Calculated properties

gaseous GeH3(CF3)⁻, doublet, anion of: (trifluoromethyl)germane | ωB97X-D3(BJ) (remark: the ion is at best metastable) | largest angle subtended at Ge by two H atoms: 103 °